First-principles data

Within r²SCAN+SOC + Boltzmann transport with a constant relaxation time, SrCu2Ge2 (space group I4/mmm) (r2SCAN structure) (remark: the same calculation in r2SCAN missed its lab check on Hall coefficients for a constant mean free path) is found to have an ordinary R_H at 295 K (H ∥ a, low-field limit, negative if electron-like) of 1.47 ×10⁻¹⁰ m³/C, an ordinary Hall coefficient R_0 in the low-field limit (T = 295 K, H ∥ c, negative for electrons) of -0.286 ×10⁻¹⁰ m³/C and an orientation-averaged normal Hall coefficient at 295 K (low field, negative for n-type conduction) of 0.884 ×10⁻¹⁰ m³/C.
Within transition-state theory on r²SCAN+rVV10, the reaction HfCpCl3 → Hf(C5H5)Cl2* + Cl* (HfCpCl3 = trichloro(cyclopentadienyl)hafnium) at a full inhibitor layer of aniline (bound by aniline → C6H6N* + ½ H2; 5.4 per nm²), less one molecule per cell, on clean (111) facet of Cu (1.48 nm² cell, gas at 10 Pa) (remark: not checked against measurements; with estimated vibrations) is found to have an Arrhenius activation energy E_a with the adsorbed state as initial state, T = 250 °C of 2.04 eV, a log10(ν / s⁻¹) of the reaction out of the adsorbed state at 250 °C of 12.7, a log10 k_fwd (k_fwd in s⁻¹, adsorbed reactant) at 250 °C of -7.0, a log10 of the back-reaction rate constant in s⁻¹ at 250 °C of -1.2 and a log10 of the site-normalised forward rate (s⁻¹) at 250 °C, reverse step neglected of -16.4.
Within HSE06 on r²SCAN geometries, a Ga atom (neighbours O at 1.78, 1.82 and 1.83 Å; nearest metal Ga at 3.18 Å; 2.06 Å from the defect) at an O vacancy (charge +1; the missing O was bonded to 3 Ga; nearest metals Ga at 1.7 Å, Ga at 2.1 Å, Ga at 2.4 Å, Ga at 3.4 Å and In at 3.6 Å) in amorphous In-Ga-Zn oxide (In:Ga:Zn = 1:4:1) (remark: not checked against measurements; a learned potential made the glass; this method's Ga and In couplings were 30 to 70% too small in two measured radicals; the isotropic part lacks core polarization; this form is never the stable one in HSE06) is found to have a ⁶⁹Ga isotropic HFC constant of 814 MHz, a smallest-magnitude principal component of the ⁶⁹Ga HFC tensor of 773 MHz, a ⁶⁹Ga HFC tensor principal value of intermediate magnitude of 774 MHz and a gallium-69 principal hyperfine parameter A of largest magnitude of 894 MHz.
Within ωB97M-V/C-PCM//B3LYP-D4, the aqueous cleavage of the Si-N bond of Si(NHSiH3)2(NH2)-NH2 (a cluster model of silicon nitride) by acid hydrolysis with H3O⁺ (3 further explicit waters, etchant at 1 mol/L, associative path) (remark: this method missed its lab check) is found to have a ΔG_PC relative to isolated reactants (T = 25 °C) of -96.1 kJ/mol.
Within rev-vdW-DF2//r²SCAN+rVV10, the etch step (*N)2SiF2 + COF2(g) → (*N)SiF3 + *N(COF) (COF2 breaking the Si-N back bond; once the site has reacted with 1 HF) on non-crystalline Si3N4 with areal densities of 4.3 fluorine atoms/nm² and 4.3 NH groups/nm² (at the Si that starts bonded to F at 1.58, F at 1.58, N at 1.72 and N at 1.74 Å, whose 1.72 Å bond breaks, 1.16 nm² cell) (remark: r2SCAN+rVV10 missed its lab check on barriers; its edge-sharing tetrahedra may be unusually reactive; one patch of a glass that a learned potential made; one site of one small amorphous model; the surface is metastable, as it has a lower form) is found to have an activation energy from the adsorbed state of 0.85 eV, a barrier height relative to the separated reactants of 0.47 eV, a reverse barrier of 1.59 eV and an overall activation energy (maximum energy increase from any state to any subsequent state) of 0.85 eV.
gaseous AlMe2(tBu)⁻ (doublet, anion of: (tert-butyl)dimethylaluminium) was studied in ωB97X-D3(BJ) (remark: the ion is at best metastable), where its smallest aluminum–carbon internuclear separation (central atom to ligand) equals 2.016 Å, its longest center-to-ligand Al–C distance equals 2.042 Å and its carbon–aluminum–carbon angle equals 110 degrees.
Within rev-vdW-DF2//r²SCAN+rVV10, MeOH adsorbed on bare bixbyite In2O3(111) (coverage 0.56 per nm², intact) is found to have an adsorption energy (negative if bound) of -0.96 eV.
the process e⁻ + PO2(OH) → PO2⁻ + OH (DEA, gas phase) was studied in r²SCAN-D4//ωB97X-D3(BJ) (remark: not checked against measurements), where its E_th (thermochemical, 0 K) equals 1.23 eV.
gaseous BiH2(SMe) was studied in PBE0-D3(BJ), where its dipole moment of the molecule, μ equals 1.37 D, its energy of the highest occupied molecular orbital equals -6.60 eV, its computed ε_LUMO − ε_HOMO equals 5.38 eV, its E_ZPE equals 135.1 kJ/mol, its S°(298 K) equals 334 J/(mol K) and its harmonic IR peak position of the most intense band equals 1797 cm⁻¹.
B2 Ca1 Rh3 (space group P6/mmm) (r2SCAN structure) was studied in r²SCAN+SOC + Boltzmann transport with a constant mean free path (remark: not checked against measurements), where its orbital contribution to the transverse MR ratio (3-axis avg., B·λ = 100 T·nm) equals 1.6 %, its orbital contribution to the transverse MR ratio (3-axis avg., B·λ = 1000 T·nm) equals 47 %, its relative resistivity change from orbital motion in a longitudinal magnetic field, averaged over three axes at Bℓ = 100 T nm equals 0.30 % and its relative resistivity change from orbital motion in a longitudinal magnetic field, averaged over three axes at Bℓ = 1000 T nm equals 8.9 %.
Within r²SCAN with HSE06 band edges, a substitutional N impurity at the O site (NO) in cubic Dy2O3 (remark: a further charge may be stable; this method missed its lab check) is found to have a highest stable charge state of 3 e and a lowest stable defect charge state of -1 e.
Within transition-state theory on r²SCAN+rVV10, the reaction Ta-O + H2O → Ta-OH + H-O of one molecule with one Ta-O bond in non-crystalline Ta2O5 (at one 2.06 Å bond picked for a low transition state, with the attacked Ta bonded to 5 O, and the leaving O to 2 Ta at an angle of 139° to the bond) (remark: not checked against measurements; a learned potential made the glass; other bonds change too; may be several orders of magnitude too high; the search is unsure in glasses with a metal; includes the molecule's move from another atom, where it may react more easily; the attacked bond doesn't fully break; no tunnelling or back reaction) is found to have an intrinsic rate constant at 25 °C with the molecule in place at the bond (log10 of the value in s⁻¹) of 8.4.
a free-standing (100) slab of monoclinic (P21/c) HfO2 with 6 cation layers (in-plane lattice relaxed, with areas as cut, bare) was studied in HSE06 on r²SCAN+rVV10 geometries (remark: not checked against measurements; the k-mesh can miss a band edge), where its EA (bulk band edge, mean of both faces) equals 3.02 eV.
gaseous CHF2OCH3⁻ (doublet, in loosely held pieces, anion of: difluoromethyl methyl ether) was studied in ωB97X-D3(BJ) (remark: the ion is at best metastable), where its O partial atomic charge (Hirshfeld) equals -0.45 e, its Hirshfeld charge on each F atom equals -0.26 e, its Hirshfeld spin on O equals 0.00 and its Hirshfeld spin population on each F atom equals 0.00.
A gain peak (mostly the scissor of NH2 bonded to Hf) in the infrared difference spectrum (after less before, reacting groups only, field normal to the surface, 20 cm-1 line width) of the step O-HfCl3* + NH3 → O-HfCl2(NH2)* + HCl (earlier: HfCl4 binds at O-H and loses Cl as HCl) on α-cristobalite SiO2(101) surface with 4.9 single silanol groups per nm² (1.6 nm² cell) was studied in r²SCAN+rVV10 (remark: not checked against measurements; the product may have lower forms), where its infrared intensity per cell of a single line as high as the gain peak equals 7.3 km/mol.
Within ωB97M-V//ωB97X-D3(BJ), the gas-phase dissociative ionization e⁻ + EtNH2 → NH2CH2CH2 + H⁺ + 2 e⁻ (parent molecule: ethylamine) is found to have an E_th (thermochemical, 0 K) of 17.75 eV.
SiHCH2CHCH2 adsorbed on Ni-terminated δ-Ni2Si(100) (axes b < a < c) was studied in rev-vdW-DF2 (remark: this method missed its lab check), where its E_f [CH4(g)/SiH4(g)/H2(g) reference] equals 0.96 eV.
An interstitial C atom (C_{i}) in diamond-cubic Ge (net spin 0 μB at charge 0 and 1 μB at charge -1) was studied in HSE06 hybrid DFT (remark: the spin is unsure), where its ε(0/−) − E_v equals 0.56 eV and its E_c − ε(0/−) equals 0.23 eV.
Within rev-vdW-DF2, a cluster of 6 silver atoms on an octahedrally coordinated (1T) HfS2 monolayer (unreacted with the surface) (remark: the same calculation in r2SCAN+rVV10 missed its lab check) is found to have an energy of the heaped or upright form less the flat-lying form of -0.31 eV.
Within r2SCAN meta-GGA, an O atom (bonded to 2 In and 1 Zn; 3.17 Å from the defect) at interstitial H (charge -1; as H on metal; nearest metals Ga at 1.6 Å, Zn at 2.4 Å, Zn at 2.4 Å, Zn at 2.8 Å and In at 3.0 Å) in InGaZnO4 (amorphous, low density, 5.24 g/cm³) (remark: not checked against measurements; a learned potential made the glass; usually not the lowest form at this charge; without the cell's charged background, about 0.2 eV higher per unit of positive charge; with the core hole its sign may differ) is found to have an initial-state O 1s binding energy relative to the average for oxygen in the defect-free film of -0.74 eV and an O 1s binding energy shift in the initial-state approximation, relative to the same atom without the defect of -0.41 eV.
One triplet O2 molecule in non-crystalline Si4O5N2 (at one cell's lowest site, centred 2.67 Å from the nearest atom of the undisturbed glass, closest contact O to O 2.77 Å) was studied in PBE0-D3(BJ) on r²SCAN+rVV10 geometries (remark: not checked against measurements; a learned potential made the glass; the search can miss sites where the gas takes an electron or reacts), where its gas insertion energy E_ins (w.r.t. the free gas, negative for binding) equals -0.09 eV.
A Hf atom (bonded to 6 O at 1.95 to 2.80 Å; 4.8 Å into the amorphous HfO2 from the SiO2/HfO2 interface nearest the channel's lower face) in a stack of Al-doped HfO2/SiO2 gate stack on Si(001) was studied in PBEsol ΔSCF on HSE06 geometries (remark: atoms' shifts narrowly missed their lab check; one small model of the interface; a final state kept from drawing electrons into an empty level; the frozen core made Hf's shifts 21% too large in test molecules), where its Hf 4f CLS vs. mean BE inside a-HfO2 equals -0.14 eV, its initial-state contribution to the Hf 4f core-level shift relative to the mean line inside the amorphous HfO2 equals -0.23 eV and its final-state contribution to the Hf 4f core-level shift relative to the mean line inside the amorphous HfO2 equals 0.09 eV.
Within scalar-relativistic r²SCAN, an isolated pair of neutral Ni and Rh atoms (lowest electronic state found, spin-unrestricted) is found to have an expectation value of the total spin-squared operator S² at r = 0.3 Å of 0.76, an expectation value of the total spin-squared operator S² at r = 0.35 Å of 0.76, an expectation value of the total spin-squared operator S² at r = 0.4 Å of 0.76, an expectation value of the total spin-squared operator S² at r = 0.45 Å of 0.76, an expectation value of the total spin-squared operator S² at r = 0.5 Å of 0.76 and an expectation value of the total spin-squared operator S² at r = 0.6 Å of 3.76.
Within rev-vdW-DF2, an ordered monolayer of the sulfonic acid C8H18O3S (R-SO3H → RSO3* + ½ H2, R = octyl) on clean Ru(0001) single-crystal surface (3.17 molecules per nm², 1 per cell) (remark: this kind of calculation missed its lab check; such changes were mostly too negative) is found to have a change in work function after coating (Δφ) of -2.49 eV.